Calculated properties

Hg2Zn3SeTe4 (Imm2) by LDA => a 4.305 Å, b-axis lattice constant 4.323 Å, c-axis lattice parameter 30.52 Å, mass per unit volume 6.941 g/cm3, ⟨dNN⟩ 2.614 Å, minimum first-shell distance around Zn 2.474 Å
InScAl2O6 (Cm) by LDA => hole effective mass (harmonic mean over directions) 2.114 m_e